First-principles data

compound	theory	interfacial separation [Å]
Au(111) deposited on La-terminated X1 oxyorthosilicate-type La₂SiO₅(010)	r2SCAN+rVV10	2.37